r2SCAN+U+rVV10 predicts that Cu2MoBr6 (C2/m) has a Cu 3d PDOS at EF (states/eV/Cu atom) of 1.53, a Mo 4d PDOS at EF (states/eV/Mo atom) of 0.073 and a Br 4p PDOS at EF (states/eV/Br atom) of 0.37. r2SCAN+rVV10 gives Sr2ZnSnN (P21/m) a Sr 4d PDOS at EF (states/eV/Sr atom) of 0.25, a Zn 3d PDOS at EF (states/eV/Zn atom) of 0.024, a Sn 5s PDOS at EF (states/eV/Sn atom) of 0.014, a Sn 5p PDOS at EF (states/eV/Sn atom) of 1.27 and a N 2p PDOS at EF (states/eV/N atom) of 0.16. r2SCAN meta-GGA predicts that PbPt2O4 (P-1) has a Pb 6s PDOS at EF (states/eV/Pb atom) of 0.15, a Pb 6p PDOS at EF (states/eV/Pb atom) of 0.090, a Pt 5d PDOS at EF (states/eV/Pt atom) of 0.53 and an O 2p PDOS at EF (states/eV/O atom) of 0.26. r2SCAN meta-GGA gives La3Pd7Cu2 (R-3m) a La 5d PDOS at EF (states/eV/La atom) of 0.72, a La 4f PDOS at EF (states/eV/La atom) of 0.085, a Pd 4d PDOS at EF (states/eV/Pd atom) of 0.18 and a Cu 3d PDOS at EF (states/eV/Cu atom) of 0.10. r2SCAN meta-GGA gives SrAu2Zn3 (P6/mmm) a Sr 4d PDOS at EF (states/eV/Sr atom) of 0.64, an Au 5d PDOS at EF (states/eV/Au atom) of 0.067 and a Zn 3d PDOS at EF (states/eV/Zn atom) of 0.007. r2SCAN meta-GGA gives CuMnSbS4 (Imma) a Cu 3d PDOS at EF (states/eV/Cu atom) of 0.23, a Mn 3d PDOS at EF (states/eV/Mn atom) of 0.50, a Sb 5s PDOS at EF (states/eV/Sb atom) of 0.24, a Sb 5p PDOS at EF (states/eV/Sb atom) of 0.034 and a S 3p PDOS at EF (states/eV/S atom) of 0.37. r2SCAN meta-GGA predicts that V2RhPd3 (Pmm2) has a V 3d PDOS at EF (states/eV/V atom) of 1.27, a Rh 4d PDOS at EF (states/eV/Rh atom) of 0.43 and a Pd 4d PDOS at EF (states/eV/Pd atom) of 0.30. r2SCAN meta-GGA gives Zr2CoNi6 (C2/m) a Zr 4d PDOS at EF (states/eV/Zr atom) of 0.70, a Co 3d PDOS at EF (states/eV/Co atom) of 1.07 and a Ni 3d PDOS at EF (states/eV/Ni atom) of 0.66. r2SCAN meta-GGA predicts that Sc3Ni2Al7 (R-3m) has a Sc 3d PDOS at EF (states/eV/Sc atom) of 0.95, a Ni 3d PDOS at EF (states/eV/Ni atom) of 0.35 and an Al 3p PDOS at EF (states/eV/Al atom) of 0.23. r2SCAN meta-GGA gives Ti3Co2Sn3 (P-62m) a Ti 3d PDOS at EF (states/eV/Ti atom) of 0.97, a Co 3d PDOS at EF (states/eV/Co atom) of 0.65, a Sn 5s PDOS at EF (states/eV/Sn atom) of 0.032 and a Sn 5p PDOS at EF (states/eV/Sn atom) of 0.21. r2SCAN meta-GGA predicts that Sr2Al3Si (Pmm2) has a Sr 4d PDOS at EF (states/eV/Sr atom) of 0.43, an Al 3p PDOS at EF (states/eV/Al atom) of 0.25 and a Si 3p PDOS at EF (states/eV/Si atom) of 0.14. r2SCAN meta-GGA gives LaCoSi2 (R-3m) a La 5d PDOS at EF (states/eV/La atom) of 0.42, a La 4f PDOS at EF (states/eV/La atom) of 0.073, a Co 3d PDOS at EF (states/eV/Co atom) of 0.63 and a Si 3p PDOS at EF (states/eV/Si atom) of 0.23. r2SCAN meta-GGA gives YbRhIn (Pnma) an Yb 5d PDOS at EF (states/eV/Yb atom) of 0.35, an Yb 4f PDOS at EF (states/eV/Yb atom) of 1.38, a Rh 4d PDOS at EF (states/eV/Rh atom) of 0.50, an In 5s PDOS at EF (states/eV/In atom) of 0.054 and an In 5p PDOS at EF (states/eV/In atom) of 0.45. r2SCAN meta-GGA predicts that PtCu5 (C2/m) has a Pt 5d PDOS at EF (states/eV/Pt atom) of 0.28 and a Cu 3d PDOS at EF (states/eV/Cu atom) of 0.12. r2SCAN meta-GGA gives PrMgSi2 (I41/amd) a Pr 5d PDOS at EF (states/eV/Pr atom) of 0.34 and a Si 3p PDOS at EF (states/eV/Si atom) of 0.15. r2SCAN+rVV10 gives BaLa4Te5 (C2/m) a Ba 5d PDOS at EF (states/eV/Ba atom) of 0.47, a La 5d PDOS at EF (states/eV/La atom) of 0.97, a La 4f PDOS at EF (states/eV/La atom) of 0.22, a Te 5s PDOS at EF (states/eV/Te atom) of 0.003 and a Te 5p PDOS at EF (states/eV/Te atom) of 0.064.